First-principles data

Crystal	Symmetry	Case	Functional	Remark	Result	experiment
CaCl2	Pbcn	Sc substituting for Ca, 1 in 8	HSE	doubtful: the cell isn't fully relaxed	computed maximum gap around the Fermi energy 4.674 eV; computed electronic gap between occupied and empty levels 2.123 eV; total magnetic moment per cell 1 μ_B; max. atomic spin moment m_s 0.771 μ_B	undoped CaCl2 (Pnnm): band gap 10.5 eV (single crystal, XPS and quantum yield)
monoclinic Ti₂CrTa₃C₆	C2/m	neutral Cr antisite on the Ta site (site 1 of 2), 24-atom supercell, elemental reference states	vdW-DF-cx	doubtful: it includes the strain energy of another functional's geometry	E_f 1.9 eV	-